[transition-state theory on rev-vdW-DF2//r²SCAN+rVV10] disordered RuO2 layer on Ru(0001), with 3.8 OH per nm² (a model of ruthenium's native oxide), reaction HfCl4 → HfCl3* + Cl*, 1.57 nm² cell, gas at 10 Pa (remark: this method missed its lab check on sticking probabilities; from a constrained structure, not a true saddle; includes a change of the surface's moments; its electronic state is in doubt; one patch of a glass that a learned potential made; with estimated vibrations): Arrhenius activation energy at 250 °C, relative to the adsorbed state = 0.02 eV, common logarithm of the forward reaction rate coefficient (per second, from the adsorbed state) at 250 °C = 11.6, lg(rf / s⁻¹) per site, reverse reaction excluded, T = 250 °C = 4.1
[DFT-HSE06] near-interfacial V_O in an amorphous SiO2/InGaZnO4 bilayer, both layers amorphous, 1.6 Å into the amorphous SiO2 from interface 1, total charge +1, reaction: H in the O vacancy → the vacancy + H on a nearby anion (remark: one path at one site in one model; may include a change elsewhere in the stack; not checked against measurements): forward activation energy = 2.04 eV, activation energy of the reverse reaction = 2.32 eV, reaction energy = -0.28 eV
[ωB97X-D3(BJ)] gaseous Si(SiH3)3⁻, singlet, anion of: tris(silyl)silicon: net atomic charge on the central Si from Hirshfeld population analysis = -0.31 e, Hirshfeld charge on each silyl ligand = -0.23 e
[binary-encounter-Bethe (BEB) theory on Hartree-Fock orbitals with an ωB97M-V threshold] gaseous Ge(CH2tBu)Cl3, name: trichloro(neopentyl)germane (remark: not checked against measurements): total cross section for ionization by electron impact at 100 eV = 23.4 Å², total cross section for ionization by electron impact at 200 eV = 18.4 Å², total cross section for ionization by electron impact at 500 eV = 10.6 Å², total cross section for ionization by electron impact at 1000 eV = 6.41 Å²
[r²SCAN+rVV10] Mo(110), with half a layer of O in threefold hollows (2×1), Ru atom (bonded to 6 C, and to 2 O and Mo of the surface) of intact adsorbed (benzene)(1,3-cyclohexadiene)ruthenium, coverage 0.89 per nm² (remark: partly dissociated, with a bond stretched by over 18%; at best metastable, as a reacted form is lower): minimum bond distance r_min(Ru–C) = 2.11 angstrom, longest Ru–C bond length = 2.34 angstrom, min. Ru-O bond length (to surface) = 2.19 angstrom, longest adsorbate–surface Ru–O bond = 2.22 angstrom, d(Ru–Mo_surf) = 2.72 angstrom, height above the topmost non-hydrogen atom of the adsorbate-free surface = 1.6 angstrom
[rev-vdW-DF2] SiI2N(C(CH3)(NCH(CH3)2))(CH(CH3)2) on Si-terminated NiSi2(111) (remark: this method missed its lab check): formation energy relative to CH4(g), NH3(g), SiH4(g), HI(g) and H2(g) = 3.58 eV
[DFT-r2SCAN] non-crystalline InGaZnO4, O atom (bonded to 2 In and 1 Zn; 3.61 Å from the defect) at an O vacancy (charge +2; the missing O was bonded to 1 In, 1 Ga and 1 Zn; nearest metals In at 2.1 Å, Ga at 2.3 Å, Zn at 2.4 Å, In at 3.0 Å and In at 3.4 Å) (remark: such values missed their lab check; a learned potential made the glass): ¹⁷O quadrupole coupling C_Q (eQV_zz/h) = 4.68 MHz, asymmetry parameter of the nuclear quadrupole interaction = 0.12
[DFT-r2SCAN] amorphous indium gallium oxide with an atomic In:Ga ratio of 1:1, In atom (neighbours O at 2.10, 2.21, 2.22 and 2.28 Å; H at 1.77 Å; nearest metal Ga at 3.29 Å; 1.77 Å from the defect) at interstitial H (charge -1; as H on metal; nearest metals In at 1.8 Å, Ga at 2.7 Å, In at 2.8 Å, Ga at 2.9 Å and Ga at 3.1 Å) (remark: not checked against measurements; a learned potential made the glass; usually not the lowest form at this charge; without the cell's charged background, about 0.2 eV higher per unit of positive charge; with the core hole its sign may differ): initial-state chemical shift of the In 1s binding energy from its mean in the defect-free film = -0.11 eV, initial-state chemical shift of the In 1s XPS binding energy from the same atom's defect-free value = -0.18 eV